First-principles data

compound	space group	system	theory	remark	result
WOCl4 on a (2×2)-O overlayer at hcp hollows on Ru(0001), θ_O = 1/4 ML	-	undissociated, 0.99 molecules/nm²	vdW-DF2	at best metastable, as a reacted form is lower in r2SCAN+rVV10	d_min(W_ads-O_surf) 2.08 Å
gas-phase dissociative electron attachment e⁻ + MoO2(acac)2 → MoO2(acac) + acac⁻	-	acac: acetylacetonato	B2GP-PLYP-D3(BJ)//ωB97X-D3(BJ)	not checked against measurements	thermodynamic threshold energy at 0 K 0.75 eV
reaction Mo((CH3)3CN)2(N(CH3)2)2(g) + 9 H2(g) → Mo(s) + 2 N2(g) + 12 CH4(g)	-	-	optB88-vdW//rev-vdW-DF2	this method missed its lab check, putting depositions too far uphill	electronic energy of reaction -7.03 eV; reaction free energy at 200 °C with each gas at 1 bar -9.54 eV; reaction free energy at 300 °C with each gas at 1 bar -10.22 eV; reaction free energy at 400 °C with each gas at 1 bar -10.85 eV
diamond cubic Si	-	substitutional Zr atom (Zr(Si)), neutral charge state, relaxed off-site Zr configuration	DFT (r2SCAN)	-	Zr displacement from the ideal lattice site 0.89 Å
zinc-blende InP	-	Si substitutional on P (Si(P)), 1×10²⁰ cm⁻³ of defects in the -1 charge state, neglecting phonon-carrier scattering	r2SCAN + T-matrix and Boltzmann transport	this method missed its lab check on dopants that give free carriers; the defect's scattering is probably a little low; the change in the bonds probably reaches beyond the atoms calculated	κL reduction at 300 K 23 %; increase in thermal resistivity at 300 K 4.7 m K/kW
α-cristobalite SiO2(101) with 4.9 Q³ silanols/nm²	-	surface O atom (bonded to Si, and to Si of the adsorbate; level with the adsorbate-free surface's top heavy atom) beside the adsorbed product of the step O-SiMe2(NMe2)* + HCOOH → O-SiMe2(O2CH)* + HNMe2 (earlier: SiMe2(NMe2)2 binds at O-H and loses NMe2 as HNMe2), θ = 0.61 nm⁻²	PBEsol ΔSCF on r2SCAN+rVV10 geometries	its lab check passed, but had no case like this; the product may have lower forms	O 1s XPS binding energy referred to the vacuum level of the surface before adsorption and calibrated to a single measured peak 538.01 eV; oxygen 1s core-electron binding energy shift (ΔCEBE) from the same level in the substrate 0.07 eV
cubic InAs	F-43m	P substitutional on As (P(As))	DD-RSH-CAM	this method missed its lab check	only stable charge state 0.00 e
reaction Sc(Me-amd)Cp2(g) + 2 [AlI3]2(g) + 5 H2(g) → Al3Sc(s) + AlCp(g) + CpH(g) + CH3NCCH2(g) + HCN(g) + 12 HI(g)	-	Me-amd: N,N'-dimethylacetamidinate	optB88-vdW//rev-vdW-DF2	this method missed its lab check, putting depositions too far uphill	electronic energy of reaction 20.46 eV; reaction free energy at 200 °C with each gas at 1 bar 13.82 eV; reaction free energy at 300 °C with each gas at 1 bar 12.62 eV; reaction free energy at 400 °C with each gas at 1 bar 11.44 eV